- fluorine-terminated m-ZrO2(-111) with a F surface density of 18.0 nm⁻², reaction Zr* + 4 F* + PEt3(g) → Zr vacancy + ZrF4(PEt3)(g) at a top Zr atom (originally bonded to 6 F; already out on the surface, 6.4 Å from its lattice site), reconstructed surface, 1.33 nm² cell: HSE06-D3(BJ)//r2SCAN+rVV10 (remark: not checked against measurements; the surface has many rebuilt forms, and lower ones may exist; the surface is metastable, as it has a lower form) energy change of the overall reaction per etched atom 1.48 eV
- ZrF4(s) [C2/c], etch reaction ZrF4(s) + 3 Hacnac(g) → ZrF(acnac)3(g) + 3 HF(g) (acnac = 4-iminopent-2-en-2-olate): RPBE//r2SCAN+rVV10 (remark: only r2SCAN+rVV10 has a lab check's verdict) energy change of the overall reaction per etched atom 2.04 eV